r2SCAN ΔSCF on r2SCAN+rVV10 geometries predicts that an O atom (bonded to H and C; donating an H bond to O) of intact adsorbed acetylacetone (enol) on am-HfO2 with a surface OH concentration of 6.7 per nm² (coverage 0.84 per nm²) (remark: not checked against measurements; one small patch, and a learned potential made the glass) has a core-level O 1s binding-energy shift (relative to O bonded to H and C in gaseous Hacac) of -0.11 eV, an initial-state part of the O 1s shift (relative to O bonded to H and C in gaseous Hacac) of 1.03 eV and a final-state (screening) part of the O 1s shift (relative to O bonded to H and C in gaseous Hacac) of -1.14 eV.
HSE06 on r2SCAN geometries predicts that a Ga atom (bonded to 4 O; 3.90 Å from the defect) at an O vacancy holding one H (charge +1; as H on metal; the missing O was bonded to 1 In and 2 Ga; nearest metals Ga at 1.8 Å, Ga at 1.8 Å, In at 2.2 Å, Zn at 3.4 Å and In at 3.4 Å) in InGaZnO4 in a low-density amorphous state at 5.53 g/cm³ (remark: such values missed their lab check; a learned potential made the glass) has a C_Q(⁷¹Ga) of 16.9 MHz.
harmonic transition-state theory on optB88-vdW//rev-vdW-DF2 predicts that the reaction step from RuCl4* and BH2* to RuCl3* and BH2Cl* on the Ru(0001) facet (remark: the same calculation in rev-vdW-DF2 missed its lab check on barriers; further bonds break past the saddle) has a log10 of the site-normalized forward rate constant in s⁻¹ at unit coverages, 200 °C of 7.2, a log10 of the site-normalized forward rate constant in s⁻¹ at unit coverages, 300 °C of 8.3, a log10 of the site-normalized forward rate constant in s⁻¹ at unit coverages, 400 °C of 9.0 and a log10 of the reverse rate constant in s⁻¹ at 300 °C, per site at unit coverages of 10.8.
transition-state theory on HSE06-D3(BJ)//r2SCAN+rVV10 gives the reaction O-H* + RuO4 → O-RuO3(OH)* at a full inhibitor layer of butyl(dimethylamino)dimethylsilane (bound by SiMe2(nBu)(NMe2) + H* → SiC6H15* + C2H7N; 2.1 per nm²) on amorphous SiO2 film surface with an areal OH density of 4.1/nm² (1.45 nm² cell, gas at 10 Pa) (remark: not checked against measurements; one patch of a glass that a learned potential made; the product can fall back, so it assumes a further step that takes 1 s; the slab has a lower form; with estimated vibrations) a log10(r_net / s⁻¹) per site at 150 °C, competing reactions neglected of -23.5, a log10(r_net / s⁻¹) per site at 250 °C, competing reactions neglected of -21.4 and a log10(r_net / s⁻¹) per site at 350 °C, competing reactions neglected of -19.9.
optB88-vdW//rev-vdW-DF2 gives C5H4Et adsorbed on Mo(110) (1.75 nm² cell) (remark: not checked against measurements) a mean formation energy per adsorbate at 4.0 per nm², against CH4(g) and H2(g) of 5.61 eV.
ωB97X-D3(BJ) gives gaseous Si(allyl)H3 (name: (allyl)silane) a Hirshfeld atomic charge of Si of 0.31 e, a Hirshfeld charge of the allyl group of -0.09 e and a Hirshfeld charge q per single-atom H ligand on the central Si of -0.07 e.
LC-ωPBE-D3(BJ)/SMD//B3LYP-D4 predicts that the aqueous oxidation of the Ge-Sn bond of GeH2(OH)-SnH3 (a cluster model of GeSn) by H2O2 (3 further explicit waters, etchant at 1 mol/L, one-step oxidation) (remark: this method missed its lab check) has a Gibbs free energy of the reactant complex relative to the separated reactants at 25 °C of 24.0 kJ/mol, a Gibbs energy of the transition state relative to the separated reactants (Ge-O forms, Sn-O forms, Ge-Sn breaks, O-O breaks and 2 H transfers, 25 °C) of 181.2 kJ/mol and a free energy of the product complex with respect to the isolated reactants at 25 °C of -346.5 kJ/mol.
r2SCAN with HSE06 band edges predicts that F_i in β-molybdenum disilicide (P6_222, No. 180) (with the pure elements as reservoirs) (remark: an unsure finite-size correction; a lower state may be missing; not checked against measurements) has a ΔHf (EF = E_VBM + Eg/2) of 2.21 eV and a most stable charge state with the Fermi level at midgap of -1 e.
RPBE-D3//r2SCAN+rVV10 predicts that butanal adsorbed on Si0.5Ge0.5(100)-(2×1), with one H on each dimer atom (coverage 0.82 per nm², intact) (remark: not checked against measurements; one random arrangement of the alloy; at best metastable, as a reacted form is lower in r2SCAN+rVV10) has a binding energy to the surface (negative if bound) of -0.26 eV.
LDA predicts that monoclinic (P21/c) ZrO2 with Ga on 6.25% of the cation sites and F on 3.12% of the anion sites (stress-free, one quasi-random Zr30Ga2O62F2 cell) (remark: not checked against measurements) has a shortest lattice parameter of the pseudocubic cell of 5.086 Å, an intermediate axis length of the pseudocubic unit cell of 5.148 Å and a longest pseudocubic lattice parameter of 5.264 Å.
r²SCAN predicts that Al_N in the TiN(111)/a-HfO2/TiN(111) stack with 5.2 excess O per nm² (in the electrode's outer plane at interface 1, at a site bonded to 6 Ti, 8.6×10¹³ per cm²) (remark: one site in one model; the defect moves or rebonds away from this site; includes a wider rearrangement of the stack; only its sign was checked against measurements) has a ΔSBH for electrons (positive = increase in effective work function) of 0.36 eV.
r2SCAN on HSE06 geometries predicts that Ge_Zr in monoclinic zirconia (charge -1, spin 1/2, about C1 symmetry, nucleus: O with 1 Ge at 1.84 Å and 2 Zr at 2.07 to 2.17 Å, 1.84 Å from the atom with the most spin) (remark: this charge is never the stable one) has an e²qQ/h for ¹⁷O of -3.71 MHz and an atomic spin population (Voronoi partitioning) of 0.076 electrons.
r²SCAN predicts that an O atom (bonded to 2 In and 2 Zn; 3.92 Å from the defect) at an O vacancy (charge 0; the missing O was bonded to 2 In and 2 Zn; nearest metals In at 1.7 Å, Zn at 2.2 Å, In at 2.4 Å, Zn at 2.6 Å and Zn at 3.3 Å) in amorphous In-Zn oxide (In:Zn = 2:1) (remark: such values missed their lab check; a learned potential made the glass) has a ¹⁷O quadrupole coupling C_Q (eQV_zz/h) of 2.10 MHz and a ηQ of 0.75.
r2SCAN+rVV10//rev-vdW-DF2 gives the reaction Ru(chd)(CO)3* → Ru(cyclo[CH2CHCHCHCHCH])(CO)3* + H* on Al-terminated RuAl(100) (chd: 1,3-cyclohexadiene) (remark: the same calculation in rev-vdW-DF2 missed its lab check; the barrier may be too low, as DFT didn't follow the whole path) an ETS − E(gas-phase reactant) of -0.46 eV.
rev-vdW-DF2 gives the elementary step CH3NC(CH3)NC* + O* → CH2NC(CH3)NC* + OH* on Ir(111) a breaking C-H bond distance at the TS of 1.33 Å, a H-O bond length in the transition state (forming bond) of 1.39 Å, a magnitude of the imaginary vibrational wavenumber at the saddle point, slab kept rigid of 1331 1/cm, a net atomic Bader charges summed over the adsorbate in the transition state of -1.07 e and a zero-point energy correction to the forward activation energy of -0.16 eV.
r²SCAN gives a nearest-neighbor C_Si–B_Si pair in β-silicon nitride (P6_3/m, No. 176) (in its lowest form at each charge) (remark: the supercell may bias an open shell's anisotropy; not checked against measurements) a dE_f/dε_∥ ((001) biaxial strain, tension positive, charge state +1, EF = E_VBM) of 55 meV/%, a strain derivative of the defect formation energy for uniaxial stress along [100] (tensile strain positive), charge state +1, EF at the VBM, minimum over defect orientations of -26 meV/% and a strain coefficient of the formation energy (tension positive) for uniaxial loading along [100] with free lateral relaxation, most positive over orientations, charge +1, Fermi level at EV of 94 meV/%.
r²SCAN predicts that an O atom (bonded to 2 In, 1 Ga and 1 Zn; 3.89 Å from the defect) at interstitial H (charge +1; as a hydroxyl; nearest metals In at 2.4 Å, In at 2.5 Å, In at 2.6 Å, Ga at 3.1 Å and In at 3.1 Å) in amorphous In-Ga-Zn oxide (In:Ga:Zn = 3:1:1) (remark: not checked against measurements; a learned potential made the glass; without the cell's charged background, about 0.2 eV higher per unit of positive charge; with the core hole its sign may differ) has an initial-state O 1s core-level shift (CLS) from the mean O binding energy in the defect-free film of 0.67 eV and a defect-induced initial-state shift in the O 1s binding energy of the same atom of 0.03 eV.
optB88-vdW//rev-vdW-DF2 gives the reaction Me-amd* + HCOOH* → HMe-amd* + HCOO* on Ni(111) (HMe-amd: N,N'-dimethylacetamidine, Me-amd: N,N'-dimethylacetamidinate) (remark: the same calculation in rev-vdW-DF2 missed its lab check) an activation energy Ea (reference: reactants adsorbed separately) of 0.34 eV.
r²SCAN predicts that Hf_Al in B2 nickel monoaluminide (remark: not checked against measurements) has a one third of the trace of the isotropic elastic dipole tensor, Tr(P)/3 (positive if the defect expands the lattice) of 10.2 eV.
LAK on r2SCAN+rVV10 geometries predicts that vanadium-doped 2H-WSe2 (P63/mmc) at a doping level of 3.2×10²⁰ atoms/cm³ (2% W-site substitution) (bulk layered crystal, periodic array of neutral dopants, at the undoped r2SCAN+rVV10 lattice, no spin-orbit coupling) (remark: not checked against measurements) has an rms hole–defect scattering matrix element of the dopant multiplied by supercell volume Ω, for q = 1.16 Å⁻¹ at 0.22 eV from the valence band maximum of 24 eV Å³.
r2SCAN+rVV10 gives MgCp2 adsorbed on bare θ-TaN(0001), ending in Ta (coverage 1.12 per nm², intact) (remark: partly dissociated, with a bond stretched by over 18%; the surface is metastable, as it has a lower form; at best metastable, as a reacted form is lower in r2SCAN+rVV10) a q_ads (Bader, net) of -1.27 e and a ΔWF on adsorption of -1.78 eV.
HSE06 (partly with r2SCAN force constants) + T-matrix predicts that Ag_C in beta-silicon carbide (charge +3) (remark: not checked against measurements; the defect's scattering is probably a little low; a weak resonance can come from the cell's size; from a small supercell, whose images affect the defect strongly) has a phonon frequency at the scattering resonance of 1.8 THz.
rev-vdW-DF2 predicts that one Hf atom filling a monovacancy 4.6 Å beneath the Ta(110) surface has a height h of Hf above the top atoms of the bare surface of -4.56 Å, a shift of Hf from its lattice site of 0.01 Å, a distance from the hafnium atom to its nearest tantalum neighbor of 2.91 Å, a Bader net atomic charge Q(Hf) of 0.78 e and a max. host atom displacement of 0.07 Å.
r2SCAN + Boltzmann transport with a constant relaxation time gives Pd2Y3 (R-3, No. 148) (r2SCAN structure) (remark: this method missed its lab check on Hall coefficients for a constant mean free path; a lower, magnetic state may exist) an ordinary Hall coefficient for B ∥ a and ωcτ ≪ 1 at 295 K (RH < 0 for electrons) of -4.17 ×10⁻¹⁰ m³/C, a normal Hall coefficient at 295 K in a weak magnetic field parallel to c (negative for n-type conduction) of -0.364 ×10⁻¹⁰ m³/C and an ordinary Hall coefficient R0 in the weak-field limit at 295 K, averaged over directions (negative for electron-like carriers) of -2.90 ×10⁻¹⁰ m³/C.